First-principles data

With r2SCAN, we obtain for CrNiRuAl (F-43m) (remark: metallic, and in good metals electrons carry most of the heat) a ratio of bulk modulus to shear modulus of 2.07, a compressional wave velocity of 6.57 km s⁻¹, a transverse elastic wave velocity v_t of 3.56 km s⁻¹, an average elastic wave velocity v_m of 3.97 km s⁻¹, a θ_D of 508 K and an amorphous limit of the lattice thermal conductivity of 1.4 W/m·K. Calculations on monoclinic Sc3Zr2In4 (No. 12) with r2SCAN yield a number of electrons in occupied 5p states per In atom of 2.4 and an indium 5p band centre (filled states only, Fermi level at zero) of -2.52 eV.